With DFT-r2SCAN, we obtain for Ag₂HgGeS₄ (space group Pc, no. 7) a computed Eg of 0.87 eV.